We ran HSE06+SOC on electron carriers in KVO2(SeO4)·3H2O (P21, monoclinic) and found that its maximum PF/τ at 300 K is 16 ×10¹⁰ W/(m K² s), its maximum PF/τ at 600 K is 24 ×10¹⁰ W/(m K² s) and its maximum PF/τ at 900 K is 26 ×10¹⁰ W/(m K² s).

We ran HSE06+SOC on valence-band holes in ThAgPO (P4/nmm, tetragonal) and found that its thermoelectric power (TEP) at 300 K with doping of 1e+18 per cubic centimetre is 322 μV/K, its thermoelectric power (TEP) at 300 K with doping of 1e+19 per cubic centimetre is 146 μV/K and its thermoelectric power (TEP) at 300 K with doping of 1e+20 per cubic centimetre is 53 μV/K.

We ran HSE06+SOC on Bi4SeS5 (C2/m) and found that its S_undoped(300 K) is -537 μV/K, its S_undoped(600 K) is -306 μV/K and its S_undoped(900 K) is -226 μV/K.

We ran DFT-r2SCAN on YAgSe2 (P-421m) and found that its high-frequency relative permittivity is 7.84, its lattice contribution to the static dielectric constant is 9.26, its refractive index n is 2.80, its Δn is 0.127, its sub-bandgap reflectance is 0.224 and its electronic contribution to the polarizability is 16.3 Å³ per formula unit.

We ran DFT-r2SCAN on BaBiAsO6 (P312, trigonal) (at T = 600 K) and found that its cubic anharmonicity of the forces at classical thermal amplitudes as a percentage of the harmonic term is 19, its four-phonon percentage of the total scattering rate of heat-carrying phonons is 11 and its percent of lattice heat conduction due to interband phonon tunneling is 11.

When C6H6CuN2O4 (C2/c) is calculated with r2SCAN+rVV10, the root-mean-square displacement of Cu along one axis at 0 K is 0.046 Å, the root-mean-square displacement of C along one axis at 0 K is 0.067 Å, the root-mean-square displacement of O along one axis at 0 K is 0.073 Å, the root-mean-square displacement of N along one axis at 0 K is 0.062 Å and the root-mean-square displacement of H along one axis at 0 K is 0.145 Å.

When Cu2MgGeTe4 (I-42m) is calculated with r2SCAN+SOC (remark: The undoped crystal's own electrons and holes change the coefficient by 10 μV/K or more up to 10¹⁸ per cm³ at 300 K, up to 10¹⁹ at 600 K and up to 10²⁰ at 900 K, and the second set's often at heavier doping and lower temperature too. Those values hang on the gap, and on giving electrons and holes the same relaxation time. r2SCAN usually makes a gap too narrow. HSE06 gives these bands a gap of 0.71 eV), the intrinsic carrier concentration ni at T = 300 K is 1.4e+17 cm⁻³, the intrinsic carrier concentration ni at T = 600 K is 4.1e+18 cm⁻³ and the intrinsic carrier concentration ni at T = 900 K is 1.9e+19 cm⁻³.

When Ca4GeP4 (P42/nmc, tetragonal) is calculated with HSE06+SOC, the intrinsic electrical conductivity in the a direction divided by the relaxation time at 600 K is 0.0029 ×10¹⁸ per Ω m s, the intrinsic electrical conductivity in the a direction divided by the relaxation time at 900 K is 0.069 ×10¹⁸ per Ω m s, the ratio of c-axis electrical conductivity to relaxation time at 600 K without doping is 0.0014 ×10¹⁸ per Ω m s and the ratio of c-axis electrical conductivity to relaxation time at 900 K without doping is 0.035 ×10¹⁸ per Ω m s.